| compound | space group | system | functional | remark | result |
|---|---|---|---|---|---|
| Hg2ZnTeSe2 | #36 | - | MACE-MPA-0 (machine-learned potential) | - | θD from elastic constants 158.0 K |
| Ca2SiGeO6 | R-3m | 2 + 2 superlattice | HSE06 hybrid DFT | - | hole eff. mass (directional harmonic avg.) 0.896 mₑ |
| IrTiZr | #74 | - | GGA-PBEsol | - | average volume per atom 17.1 Å^3/atom |
| MoCrGe2O4 | #166 | superlattice with a 1 + 1 repeat | PET-OMat-S (machine-learned potential) | doubtful: it relaxed to a cell whose proportions differ from the given one's by over 8% | incompressibility 107 GPa |
| ScCoBC | Pmm2 | 1 + 1 superlattice | rVV10 | doubtful: it includes the strain energy of another functional's geometry | formation energy from the elements -0.31 eV per atom |
| MgCaPN3 | #8 | superlattice with a 2 + 2 repeat | GGA-PBEsol | - | median of the optical transition energies 7.941 eV |
| Ta2WTi | P4/mmm | - | PET-OMat-S (machine-learned potential) | - | formation energy from the elements 0.00 eV per atom |
| Cu2RbCl2I | #11 | - | GGA-PBEsol | - | formation energy from the elements -0.94 eV per atom |